Computed values

r2SCAN+rVV10//rev-vdW-DF2 predicts that the reaction Cu(dmap)* → Cu* + dmap* on Cu(111) (dmap: 1-dimethylamino-2-propoxide) (remark: the same calculation in rev-vdW-DF2 missed its lab check) has a reaction barrier measured from the adsorbed reactant of 0.63 eV.